r2SCAN+rVV10 gives NbW2MoS8 (space group P3m1) (remark: doubtful) a density of states within about 0.4 eV of the Fermi energy of 0.181 states/eV per atom.
GGA-PBEsol gives α-diniobium carbide (space group Pnma) a density of states within about 0.4 eV of the Fermi energy of 0.448 states/eV per atom.
WC predicts that HfWSiGe (space group Pmmm) has a density of states within about 0.4 eV of the Fermi energy of 0.508 states/eV per atom.
LDA predicts that MoV3O8 (space group C2/m) (+1.5% biaxial strain in the (001) plane) has a density of states within about 0.4 eV of the Fermi energy of 0.676 states/eV per atom, a spin polarisation near the Fermi level of 48.72 % and a largest local spin magnetic moment μ_spin of 1.272 Bohr magnetons.
GGA-PBE gives ReMoO5 (space group Cc) (+2% biaxial strain in the (100) plane) a density of states within about 0.4 eV of the Fermi energy of 0.383 states/eV per atom, a strain energy of 7.078 meV/atom and an average in-plane stress (tensile positive) of 4.905 GPa.
GGA-PBEsol gives Nb3AsP2 (space group Cm) (Cm order with 42% unlike pairs) a density of states within about 0.4 eV of the Fermi energy of 0.271 states/eV per atom and a ΔE relative to the Cm ordered structure (50% unlike pairs) of 0.099 meV/atom.
GGA-PBEsol gives Pb5Ge7 (space group Cm) (on the lattice of Sn5Ge7) a density of states within about 0.4 eV of the Fermi energy of 0.433 states/eV per atom.
rSCAN gives Hf8N5 (space group P-4m2) (+3.6% uniaxial strain along [001]) a density of states within about 0.4 eV of the Fermi energy of 0.414 states/eV per atom.
r²SCAN gives NbW4MoC6 (space group P-6m2) a density of states within about 0.4 eV of the Fermi energy of 0.257 states/eV per atom.
LDA predicts that ZrTi2VS8 (space group P2/m) has a density of states within about 0.4 eV of the Fermi energy of 0.373 states/eV per atom, a spin polarisation near the Fermi level of 29.79 % and a largest local spin magnetic moment μ_spin of 0.590 Bohr magnetons.
rVV10 gives Hf3Nb2Mo3N8 (space group Pm) (+1.5% uniaxial strain along [100]) a density of states within about 0.4 eV of the Fermi energy of 0.395 states/eV per atom.
r2SCAN+rVV10 predicts that TaMo3S8 (space group Imm2) (-0.5% uniaxial strain along [010]) has a density of states within about 0.4 eV of the Fermi energy of 0.215 states/eV per atom.